First-principles data

hydroxylated α-cristobalite SiO<sub>2</sub>(101) (4.9 OH/nm², single silanols), etch step (*O)3SiF + Cl2(g) → (*O)2SiClF + *OCl (Cl2 breaking the Si-O back bond), simulation cell of 1.63 nm²; r2SCAN+rVV10; Si-Cl distance at the transition state (a bond that the reaction forms) 2.16 Å; O-Cl distance at the transition state (a bond that the reaction forms) 2.11 Å; Cl-Cl distance at the transition state (a bond that the reaction breaks) 2.71 Å; Si-O distance at the transition state (a bond that the reaction breaks) 1.86 Å; lower bound on the transition state's imaginary frequency 356 cm-1